compound, case, theory, remark, result
"Al0.67Sc0.33N with 16.7% cation-site La doping in the layered-hexagonal (h-BN-type) phase, layers held planar", "in-plane cell vectors of the wurtzite phase's (0001) plane scaled by -1% biaxial strain, one special quasi-random Al24Sc16La8N48 cell", r2SCAN+rVV10, not checked against measurements, cell length a 3.383 Å; unit-cell dimension along the c axis 4.919 Å
"O3 adsorbed on fluorinated wurtzite ZnO(10-10), with 11.9 F per nm²", "coverage 0.75 per nm², intact", RPBE-D3//r2SCAN+rVV10, "not checked against measurements; the surface is metastable, as it has a lower form", "adsorption energy, defined as E(adsorbate/surface) − E(surface) − E(free adsorbate) -0.22 eV"
fluorinated m-HfO2(-111) with 18.3 F/nm², "ligand transfer F* + Si(CH3)4 → CH3* + SiF(CH3)3, which hands CH3 to a top Hf atom (originally bonded to 5 F and 3 O), surface area of 1.31 nm² per cell", r2SCAN+rVV10, "other bonds change too; the product has a lower form; the starting site has a lower form; the surface is metastable, as it has a lower form", ZPE(separated products) − ZPE(separated reactants) 0.00 eV
perovskite-type SrTiO3 co-doped on the Ti sublattice with 1 Mg and 2 Nb per 8 formula units, "minimum-energy configuration among those sampled, fully optimized, P1 symmetry, a ≤ b ≤ c in pseudocubic notation", PBEsol on r2SCAN+rVV10 geometries, this method missed its lab check; its symmetry isn't settled, "clamped-ion permittivity ε∞,a 5.70; clamped-ion permittivity along the b axis 5.69; ε∞ along c 5.58"
gas-phase reaction Si(CH3)3(NHSi(CH3)3) + SiH3NHSiH3 → Si(CH3)3(N(SiH3)2) + Si(CH3)3(NH2), second reactant: a molecular model of an imide bridge; surface modeled: silicon nitride, ωB97M-V//ωB97X-D3(BJ), not checked against measurements, "enthalpy of activation at 298 K (singlet pathway, from separated reactants) 132.6 kJ mol⁻¹"
"hydroxylated monoclinic ZrO2(-111), with 4.5 bridging OH per nm²", "reaction O-H* + Ru(tmm)(CO)3 → O-Ru(CO)3(tmm·H)* (Ru(tmm)(CO)3 = tricarbonyl(trimethylenemethane)ruthenium) at a full inhibitor layer of aniline (bound by aniline + OH* → C6H6N* + H2O; 2.3 per nm²), 1.33 nm² cell, gas at 10 Pa", transition-state theory on ωB97M-V//r2SCAN+rVV10, "not checked against measurements; from a constrained structure, not a true saddle; the true top may be higher; with estimated vibrations", base-10 logarithm of the unimolecular rate constant from the adsorbed state in s⁻¹ at 250 °C -6.9
Ta(110) with 3.3 Cl per nm² on its terrace, "etch step *TaCl3 + *Cl → TaCl4(g) (the Ta is an adatom, and takes Cl from the terrace), 1.23 nm² cell", RPBE//r2SCAN+rVV10, not checked against measurements, reaction energy to the adsorbed product in its most stable configuration found 0.19 eV
low-density non-crystalline InGaZnO4 (mass density 5.24 g/cm³), "O atom (bonded to 3 In; 1.97 Å from the defect) at an O vacancy (charge +2; the missing O was bonded to 3 In and 1 Zn; nearest metals In at 2.4 Å, In at 2.6 Å, Zn at 2.8 Å, In at 3.2 Å and Zn at 3.3 Å)", LAK on r2SCAN geometries, such values missed their lab check; a learned potential made the glass; includes a lasting rearrangement of the glass, C_Q(¹⁷O) 4.62 MHz
(110) ZnF2 surface, "reaction Zn* + 2 F* + Ga(NMe2)3(g) → Zn vacancy + ZnF(NMe2)(g) + GaF(NMe2)2(g) at a top Zn atom (originally bonded to 5 F), surface area of 1.65 nm² per cell", HSE06-D3(BJ)//r2SCAN+rVV10, r2SCAN+rVV10 missed its lab check on which materials etch, overall reaction energy per atom removed 3.45 eV
bcc Mo(001) / Al-terminated CsCl-type NiAl(001) junction, "layers listed bottom to top, 4:5 commensurate supercell, up to 0.8% strain, close-packed directions misaligned by 27° between successive crystals", LAK + Landauer transport, the same calculation in r2SCAN missed its lab check on sharp joins of pure metals; an idealized interface, ASR (area-specific resistance) 2.02 fΩ m²; average reflection probability R for electrons incident from the lower Mo side 71.3 %; average electron reflection probability on incidence from the upper NiAl 65.8 %; Landauer conductance per unit cross-sectional area 0.3395 ×10¹⁵ S/m²
formation of CH3N* and adsorbed atomic carbon from CH3NC* on Al-terminated gamma-TiAl(110), -, harmonic transition-state theory on optB88-vdW//rev-vdW-DF2, the same calculation in rev-vdW-DF2 missed its lab check on barriers, base-10 logarithm of the forward reaction rate constant in s⁻¹ at 200 °C 5.5; base-10 logarithm of the forward reaction rate constant in s⁻¹ at 300 °C 6.8; base-10 logarithm of the forward reaction rate constant in s⁻¹ at 400 °C 7.7; base-10 logarithm of the per-site reverse rate constant in s⁻¹ at 300 °C and unit coverages -0.9
atomic oxygen adsorbed on the silicon-terminated (110) surface of Mo3Si, "O coverage 4.4 atoms/nm² (3 per cell), most weakly bound adatom at its most stable site, the rest staying adsorbed", rev-vdW-DF2, -, height h of O above the top atoms of the bare surface 0.62 Å; minimum O–Si interatomic distance 1.66 Å; minimum O–Mo interatomic distance 2.07 Å; d(O–O) to the nearest other atom of the adlayer 2.80 Å; q_Bader(O) -1.34 e